Simulation summary

compound; symmetry; case; functional; remark; result
the aqueous cleavage of the Si-C bond of Si(OSiH3)2(OH)-CH3 (a cluster model of a low-k organosilicate) by OH⁻; -; 3 further explicit waters, etchant at 1 mol/L, associative path; LC-ωPBE-D3(BJ)/SMD//B3LYP-D4; this method missed its lab check; "ΔG of the reactant complex vs. separated reactants (25 °C) -7.2 kJ mol⁻¹; G(TS1) − G(separated reactants) for Si–O bond formation with H transfer at 25 °C 61.5 kJ mol⁻¹; ΔGIM relative to the sum of the isolated reactants (adduct intermediate, T = 25 °C) 34.1 kJ mol⁻¹; free energy of the second transition state (Si–C bond breaking and hydrogen transfer) relative to the isolated reactants at 25 °C 145.5 kJ mol⁻¹; free energy of the product complex with respect to the isolated reactants at 25 °C -91.2 kJ mol⁻¹"
tetragonal Cu3SbSe4; I-42m, #121; r2SCAN structure; LAK; -; "Sharvin conductance per unit area through the (001) plane 0.0892 ×10¹⁵ S/m²; Sharvin conductance per unit area through the (100) plane 0.112 ×10¹⁵ S/m²; Sharvin conductance per unit area through the (110) plane 0.114 ×10¹⁵ S/m²; Sharvin conductance per unit area through the (101) plane 0.108 ×10¹⁵ S/m²; Sharvin conductance per unit area through the (111) plane 0.111 ×10¹⁵ S/m²"
hexagonal VSi2; P6222, #180; Ge incorporated on the Si sublattice; PBEsol + defect scattering theory; "not checked against measurements; only the initial slope, as a whole at.% may add far less"; direction-averaged residual resistivity per atomic percent in the dilute limit 1.97 μΩ cm per at.%
BO adsorbed on Ni-terminated δ-Ni2Si(100) (axes b < a < c); -; -; RPBE//rev-vdW-DF2; the same calculation in rev-vdW-DF2 missed its lab check; formation energy relative to BH3(g), H2O(g) and H2(g) -1.63 eV
TiI4* dissociation into TiI3* and I* on Si-terminated C54 TiSi2(111) with 8.8 Si adatoms per nm²; -; 1.36 nm² cell; r2SCAN+rVV10//rev-vdW-DF2; "the same calculation in rev-vdW-DF2 missed its lab check on clean surfaces' barriers; the clean surface's value is doubtful"; change in transition-state energy from the clean surface, with both energies relative to the gas 0.58 eV
SiO2 on Si(001) (model 2); -; "interstitial H (charge +1; 2.5 Å into the Si from the interface; nearest its centre are H at 0.0 Å, Si at 1.7 Å and Si at 1.7 Å) in a stack"; PBEsol on HSE06 geometries; "atoms' shifts narrowly missed their lab check; one small model of the interface"; "initial-state Si 2p BE with the defect minus that without it, for one atom 4.0 Å from the defect center 0.38 eV; initial-state Si 2p BE with the defect minus that without it, for one atom 4.1 Å from the defect center 0.26 eV; initial-state Si 2p BE with the defect minus that without it, for one atom 4.2 Å from the defect center 0.30 eV"
hexagonal ZnO (P63mc) in which Se substitutes for 1.39% of the O (dopant concentration 5.9×10²⁰ cm⁻³); -; periodic array of neutral dopants, at the undoped r2SCAN lattice, no spin-orbit coupling; TASK on r2SCAN geometries; not checked against measurements; scattering potential of the dopant for conduction electrons (product of cell volume and r.m.s. matrix element, wave vector change 0.40 Å⁻¹, 0.54 eV from the band edge) 60 eV Å³
alpha-quartz SiO2; P3221; Mg on Si's site next to interstitial H, charge 0, spin 1/2, about C1 symmetry, nucleus: O with 1 Si at 1.62 Å and 1 Mg at 1.87 Å, 2.61 Å from the atom with the most spin; HSE06; -; "isotropic hyperfine parameter a for ¹⁷O -39.1 MHz; anisotropic part b of the ¹⁷O hyperfine interaction (A∥ = a_iso + 2b) -73.0 MHz; ¹⁷O quadrupolar coupling constant CQ -7.32 MHz; η 0.72; net spin within the atom's Voronoi cell 0.463 electrons; spin-up minus spin-down s occupation in the atom's PAW sphere 0.008 electrons"
β-Si3N4; -; As incorporated on the N sublattice, charge 0, on the N site with 3 Si at 1.73 to 1.74 Å, atom: Si with 3 N at 1.72 to 1.75 Å and 1 As at 2.19 Å, 2.2 Å from the defect; r2SCAN; -; "ground-state partial charge on silicon from Bader analysis 2.83 e; change in Si Bader charge relative to the perfect crystal -0.25 e"
monoclinic HfO2; P21/c; Mn on Hf's site, charge -1, spin 2, about C1 symmetry, nucleus: O with 3 Hf at 2.08 to 2.18 Å and 1 Mn at 2.26 Å, 2.26 Å from the atom with the most spin; PBEsol on HSE06 geometries; -; "isotropic hyperfine parameter a for ¹⁷O -11.5 MHz; anisotropic part b of the ¹⁷O hyperfine interaction (A∥ = a_iso + 2b) -1.84 MHz; ¹⁷O quadrupolar coupling constant CQ -0.99 MHz; net spin within the atom's Voronoi cell 0.057 electrons"
Ge:As (Fd-3m, [As] = 2.0×10²⁰ cm⁻³, 0.463% of Ge sites); -; periodic array of neutral dopants, at the undoped r2SCAN lattice, no spin-orbit coupling, conduction band edge taken at L; r2SCAN; not checked against measurements; "EF − EC (rigid-band approximation, undoped host at the same electron concentration) 0.211 eV; DOS(EF) of the pristine host under equivalent rigid-band electron doping 1.6e+21 per eV per cm³"
monoclinic Re2ScO6; P21/c, #14; r2SCAN structure, axes b < c < a; r2SCAN + SOC; -; ⟨vF⟩ 2.36 ×10⁵ m/s
fluorinated β-phase Ga2O3(010) with 11.6 F per square nanometre; -; reaction Ga* + 3 F* + 3 CH4(g) → Ga vacancy + Ga(CH3)3(g) + 3 HF(g) at a top Ga atom (originally bonded to 3 F and 2 O), 1.37 nm² cell; rev-vdW-DF2//r2SCAN+rVV10; "r2SCAN+rVV10 missed its lab check on which materials etch; the surface is metastable, as it has a lower form"; energy change of the overall reaction per etched atom 6.82 eV
bare Co(0001) surface; -; ordered monolayer of the carboxylic acid C13H26O2 (R-COOH → RCOO* + ½ H2, R = dodecyl), 3.81 molecules per nm², 1 per cell; optB88-vdW on rev-vdW-DF2 geometries; not checked against measurements; ΔE_rxn per molecule (vs uncoated surface + gas, negative if favourable) -2.45 eV
amorphous MoO3 with 4.1 OH per nm² (a model of molybdenum's native oxide); -; "reaction [C4H9S]* + MoCl5 → Cl* + [C4H9S]MoCl4 at a full inhibitor layer of butanethiol (bound by BuSH + OH* → C4H9S* + H2O; 4.1 per nm²), less one molecule per cell,, 1.46 nm² cell"; r2SCAN+rVV10; "not checked against measurements; a structure isn't fully relaxed; one patch of a glass that a learned potential made; other bonds change too"; final-state energy with products adsorbed, relative to reactants at infinite separation -0.43 eV
surface step NH* + O* → OH* + N* over Al/Co-terminated CoAl(110); -; -; harmonic transition-state theory on rev-vdW-DF2; this method missed its lab check on barriers; "lg(kf/s⁻¹) at 200 °C, site-normalised, unit coverages -0.9; lg(kf/s⁻¹) at 300 °C, site-normalised, unit coverages 1.6; lg(kf/s⁻¹) at 400 °C, site-normalised, unit coverages 3.3; log10 of the reverse rate coefficient in s⁻¹ per surface site at 300 °C, for unit coverages of the reacting species 5.4"
gaseous PCl2(NHMe); -; name: dichloro(methylamino)phosphine; ωB97X-D3(BJ); -; "shortest central atom–ligand distance d(P–Cl) 2.062 Å; maximum P–Cl distance (central atom to ligand) 2.080 Å; distance between P and N 1.654 Å; Cl–P–Cl angle 97 degrees; smallest Cl–P–N bond angle 101 degrees; largest Cl–P–N bond angle 103 degrees"
bare Al(111); -; "surface Al atom (bonded to 8 Al, and to O of the adsorbate; 0.3 Å above the adsorbate-free surface's top heavy atom; one of 2 alike) beside intact adsorbed acetic acid, coverage 0.91 per nm²"; r2SCAN on r2SCAN+rVV10 geometries; -; "Bader effective charge of aluminum in the ground state 0.78 e; Q_Bader of Al (final state, incl. core-hole charge) -0.46 e; initial-state Al 2p3/2 CLS range over like atoms (max − min) 0.30 eV"
ZnO; -; H incorporated on the O sublattice, charge +1, no free-carrier scattering, 1e20 defects/cm³, averaged over directions; HSE06 (partly with r2SCAN force constants) + T-matrix and Boltzmann transport; "the same calculation in r2SCAN missed its lab check on dopants that give free carriers; rough, as an atom is too loosely held to be harmonic"; κL (300 K, defect mass perturbation only) 53.7 W/mK
anatase TiO2; -; Zn incorporated on the Ti sublattice, in its lowest form at each charge; r2SCAN; not checked against measurements; "Ω_rel for q = -2 with EF at the valence-band maximum 3.8 Å^3; relaxation volume ΔV_rel of the -2 charge state, Fermi energy at the conduction band edge 4.9 Å^3; biaxial strain coefficient of the formation energy ((001) plane, tensile strain positive) in charge state -2, Fermi energy at the valence-band maximum -134 meV/%; dE_f/dε (uniaxial stress ∥ [100], tensile ε > 0, q = -2, EF = E_VBM) -54 meV/%"
polar orthorhombic (Pca21) Hf0.5Zr0.5O2 with Er on 6.25% of the cation sites and compensating vacancies on 1.56% of the O sites; -; (001) film at 0% biaxial strain, one quasi-random Hf15Zr15Er2O63 cell; r2SCAN; not checked against measurements; "cell parameter a 5.277 Å; lattice parameter b 5.065 Å; unit-cell edge c 5.105 Å"
bond-breaking step that turns adsorbed AlHI2 into adsorbed AlI2 plus hydrogen adatom on Al/Sc-terminated Al3Sc(111); -; -; harmonic transition-state theory on RPBE//rev-vdW-DF2; -; "base-10 logarithm of the forward reaction rate constant in s⁻¹ at 200 °C 11.0; base-10 logarithm of the forward reaction rate constant in s⁻¹ at 300 °C 11.3; base-10 logarithm of the forward reaction rate constant in s⁻¹ at 400 °C 11.6; log10 of the reverse rate coefficient in s⁻¹ per surface site at 300 °C, for unit coverages of the reacting species 9.9; log10 of the reaction probability per gas-surface collision at 300 °C 0.0"
a shorted capacitor of wurtzite Al0.67Sc0.33N (0001) between Pt(111) electrodes; -; 8 cation planes thick, ordered alloy with zigzag chains of the rarer cation, fcc Pt strained to fit the film, abrupt single-domain model, with Al in place of all the outermost cations at its top interface, polarized toward the top interface, planes counted from the interface that the polarization points away from; r2SCAN+rVV10; not checked against measurements; "out-of-plane polar cation–anion displacement in cation layer 1 0.44 Å; out-of-plane polar cation–anion displacement in cation layer 2 0.51 Å; out-of-plane polar cation–anion displacement in cation layer 3 0.51 Å; out-of-plane polar cation–anion displacement in cation layer 4 0.51 Å; out-of-plane polar cation–anion displacement in cation layer 5 0.50 Å; out-of-plane polar cation–anion displacement in cation layer 6 0.49 Å"
m-phase ZrO2 with P21/c symmetry; -; clamped to the polar phase's (101) plane at +1% biaxial strain, in its own lowest orientation; r2SCAN+rVV10; -; "mass density 5.981 g cm⁻³; effective polar phonon wavenumber 319 1/cm"
a shorted capacitor of polar (Pca21) Hf0.5Zr0.5O2 (111) between Ru(0001) electrodes; -; 6 cation planes thick, ordered alloy, hcp Ru strained to fit the film, abrupt single-domain model, polarization counted from cubic fluorite, with 1/2 O removed for each outermost cation at its top interface, polarized away from the top interface; PBEsol on r2SCAN+rVV10 geometries; not checked against measurements; out-of-plane electric field in the film (negative when opposite to the polarization) 2.5 MV/cm
tetragonal Mo5Si3; I4/mcm, #140; vacancy on the Si sublattice, the 4a Si site; RPBE + dilute-defect thermodynamics; not checked against measurements; effective energy of formation of the defect at low temperature, stoichiometric crystal 1.37 eV
C14 Laves phase Re2Zr; -; r2SCAN structure; r2SCAN; -; "(ρ₀λ)_a, constant mean free path 12.2 ×10⁻¹⁶ Ω m²; product of bulk resistivity and electron mean free path for current along c, with constant mean free path 10.4 ×10⁻¹⁶ Ω m²; ρλ (constant λ, from direction-averaged σ) 11.6 ×10⁻¹⁶ Ω m²"
AlHBr2* → AlBr2* + H* on W(110); -; -; rev-vdW-DF2; this method missed its lab check; "forward activation barrier from the adsorbed reactant 0.21 eV; TS energy vs. gas-phase reactant -2.78 eV"
oxygen vacancy near the Si4O5N2/Si(001) interface; -; 0.3 Å into the amorphous Si4O5N2 from interface 1, total charge 0, reaction: Si-Si + HCl → Si-Cl + H-Si; r2SCAN + transition-state theory with a kT/h prefactor; "one path at one site in one model; not checked against measurements"; "lg(kf/s⁻¹), ZPE-corrected, at 125 °C -6.5; lg(kf/s⁻¹), ZPE-corrected, at 400 °C 1.7; log10 of the ZPE-corrected reverse rate constant in s⁻¹ at 125 °C -5.5; log10 of the ZPE-corrected reverse rate constant in s⁻¹ at 400 °C 2.3"
W-for-Hf substitution at the (010)-plane 180° ferroelectric domain wall in o-phase (Pca2_1) HfO2; -; with the tetragonal pattern kept and the polar layers in register, charge +2, defect at (0, 0, 0) of the non-polar parent's cell, one defect per 53 Å² of wall, wall moving with oxygen staying in its cation tetrahedron; r2SCAN on r2SCAN+rVV10 geometries; "not checked against measurements; uncorrected for its images' field, which can attract the wall"; "energy barrier for the domain wall to step through the defect in the easier direction 0.440 eV; migration barrier for the domain-wall step through the defect, harder direction 0.729 eV; Ea for domain-wall motion past the defect (overall, easy direction) 0.939 eV; overall migration barrier of the domain wall past the defect in the harder direction 0.940 eV"
reaction HCOOH* + O* → HCOO* + OH* on the Ru(10-15) surface; -; -; harmonic transition-state theory on RPBE//rev-vdW-DF2; the barrier may be too low, as DFT didn't follow the whole path; "lg(kf/s⁻¹) at 200 °C, site-normalised, unit coverages 9.6; lg(kf/s⁻¹) at 300 °C, site-normalised, unit coverages 10.2; lg(kf/s⁻¹) at 400 °C, site-normalised, unit coverages 10.7; log10 of the reverse rate coefficient in s⁻¹ per surface site at 300 °C, for unit coverages of the reacting species 1.0"
cubic Ga2PdLi; Fm-3m, #225; r2SCAN structure; LAK + Boltzmann transport with a constant mean free path; not checked against measurements; "three-axis average of the transverse orbital MR at a field-mean free path product of 100 T nm 0.62 %; three-axis average of the transverse orbital MR at a field-mean free path product of 1000 T nm 19 %; longitudinal orbital MR (three-axis average, field × mean free path = 100 T nm) 0.47 %; longitudinal orbital MR (three-axis average, field × mean free path = 1000 T nm) 17 %"